Computed values

1. baddeleyite-type hafnium oxide, Y_{Hf}–Zr_{Hf}: HSE06 E_bind (positive if bound) for E_F at midgap 0.02 eV, E_bind (positive if bound) for E_F at the CBM -0.09 eV, E_bind (positive if bound) for neutral pair from neutral constituents 0.01 eV
2. theta-Al2O3 (C2/m), N on O's site next to a vacancy of Al: HSE06 (remark: N_O–v_Al(-3) may not be converged; N_O–v_Al can rearrange into a lower defect; v_Al(-3) may not be converged) E_bind (positive if bound) for (N_{O}–v_{Al})′′′ formed from N_{O}× + v_{Al}′′′ -0.03 eV
3. c-indium oxide, F_{O}–Zn_{In}: HSE06 (remark: the host may rearrange around Zn_In(+1)) E_bind (positive if bound) for Fermi level at the host's own trapped hole's level -0.07 eV
4. β-Ga2O3 (C2/m), Ge on Ga's site next to Si on Ga's site: PBE0 E_bind (positive if bound) for (Ge_{Ga}–Si_{Ga})•• formed from Ge_{Ga}• + Si_{Ga}• -0.36 eV